[r2SCAN meta-GGA] TiV2MoZn2C2 in P3m1, #156 (remark: the magnetic order is undecided): net magnetic moment μ = 0.02 μB per atom
[r2SCAN meta-GGA] Sc3SnN in Pm-3m: net magnetic moment μ = 0.00 μB per atom